{"compound": "bare Ta(110)", "system": "ordered monolayer of the phosphonic acid C18H39O3P (R-PO(OH)2 → RPO3H* + ½ H2, R = octadecyl), 5.21 molecules per nm², 2 per cell", "method": "rev-vdW-DF2", "remark": "this kind of calculation missed its lab check; such changes were mostly too negative", "change in work function on coating [eV]": -2.86}
{"compound": "rutile TiO2 with 1 Ti replaced by B and 1 interstitial hydrogen in a supercell of 8 formula units", "system": "lowest arrangement found, stress-free, space group P1, the ideal rutile cell's axes a ≤ b", "method": "LDA", "remark": "the same calculation in PBEsol on the r2SCAN+rVV10 structure missed its lab check", "optical permittivity along a": 6.43, "optical permittivity along b": 6.36, "optical permittivity along c": 7.50}
{"compound": "[Co(C4H4O6)(H2O)3] dissolved in water", "system": "octahedral, quartet, ligand bound by 1 alcohol OH and 2 carboxyl O, protonated at alcohol O and coordinated alcohol O; ligand, in any protonation state: L-tartrate", "method": "B3LYP-D4/C-PCM with 12 explicit outer waters", "mean bond length from Co to the ligand's carboxyl O [Å]": 2.114, "mean bond length from Co to the ligand's alcohol OH [Å]": 2.135, "mean bond length from Co to water [Å]": 2.130, "number of hydrogen bonds donated to the outer waters": 6, "number of hydrogen bonds accepted from the outer waters": 6}
{"compound": "gas-phase reaction AsH2(iBu) → AsH3 + Me2C=CH2", "method": "transition-state theory on ωB97M(2)//PBE0-D3(BJ)", "remark": "not checked against measurements", "log10 of the high-pressure rate constant in s⁻¹ (200 °C)": -16.6, "log10 of the high-pressure rate constant in s⁻¹ (300 °C)": -11.3, "log10 of the high-pressure rate constant in s⁻¹ (400 °C)": -7.6}
{"compound": "bare TiN(100) surface", "system": "surface Ti atom (bonded to 5 N, and to O of the adsorbate; 0.1 Å below the adsorbate-free surface's top heavy atom) beside intact adsorbed BuOH, coverage 0.86 per nm²", "method": "PBEsol ΔSCF on r2SCAN+rVV10 geometries", "remark": "its lab check passed, but had no case like this; its calibration, in a metal, may not carry over", "core-level Ti 2p3/2 binding energy (from the Fermi level, calibrated to one measured line) [eV]": 454.88}
{"compound": "NO on Al-terminated RuAl(100)", "method": "rev-vdW-DF2", "remark": "this method missed its lab check on binding energies", "harmonic free energy of adsorption at 10 Pa (200 °C) [eV]": -2.04, "harmonic free energy of adsorption at 10 Pa (300 °C) [eV]": -1.78, "harmonic free energy of adsorption at 10 Pa (400 °C) [eV]": -1.53}
{"compound": "P4Zr7", "space_group": "#12", "system": "r2SCAN structure, axes b < c < a", "method": "r2SCAN + Boltzmann transport with a constant mean free path", "remark": "this method missed its lab check; the mean Hall coefficient's sign depends on the scattering that is assumed; the bands' parts of the mean Hall coefficient nearly cancel, so unequal scattering could change even its sign; so anisotropic that a polycrystal's value can lie far from the mean", "ordinary weak-field Hall coefficient at 295 K (negative if electron-like) (averaged over directions) [×10⁻¹⁰ m³/C]": -1.01}
{"compound": "gas-phase reaction Sb(NMe2)3 + HF → SbF(NMe2)2 + HNMe2", "method": "ωB97M(2)//PBE0-D3(BJ)", "remark": "not checked against measurements", "reaction enthalpy at 298 K [kJ/mol]": -66.4}
{"compound": "Al2O3 (amorphous, 7.2 surface F per nm²)", "system": "surface F atom (bonded to 2 Al; 2.4 Å below the adsorbate-free surface's top heavy atom) beside intact adsorbed BCl3, coverage 0.90 per nm²", "method": "PBEsol ΔSCF on r2SCAN+rVV10 geometries", "remark": "its lab check passed, but had no case like this; one small patch, and a learned potential made the glass; the surface is metastable, as it has a lower form; partly dissociated, with a bond stretched by over 18%; at best metastable, as a reacted form is lower; a bond of the surface opens", "core-level F 1s binding energy (from the vacuum level of the adsorbate-free surface, calibrated to one measured line) [eV]": 692.91}
{"compound": "the gas-phase reaction cyclo[CH2CH2CH2CHCH] → cyclo[CH2CHCH2CHCH] + H", "method": "rev-vdW-DF2//PBE0-D3(BJ)", "remark": "not checked against measurements", "reaction enthalpy at 298 K [kJ/mol]": 395.9}
{"compound": "the gas-phase dissociation Ni(C2H4)(CO)⁺ → Ni(CO) + C2H4⁺", "method": "ωB97M-V//ωB97X-D3(BJ)", "remark": "not checked against measurements; unsure, as CCSD(T) disagrees; the double hybrid and the other functionals disagree", "dissociation energy at 0 K [eV]": 5.07}
{"compound": "bare (0001)-oriented β-Si3N4 surface", "system": "surface N atom (bonded to 2 Si, and to O of the adsorbate; 0.2 Å below the adsorbate-free surface's top heavy atom) beside reacted O3 (split into O (on Si) and O2 (on N and Si)), coverage 0.67 per nm²", "method": "PBEsol ΔSCF on r2SCAN+rVV10 geometries", "remark": "its lab check passed, but had no case like this; the surface is metastable, as it has a lower form; other products may be lower; less sure, as electrons probably drifted into a level that the hole pulls down", "core-level N 1s binding energy (from the vacuum level of the adsorbate-free surface, calibrated to one measured line) [eV]": 405.31, "core-level N 1s binding-energy shift (relative to the substrate's own line) [eV]": 2.50}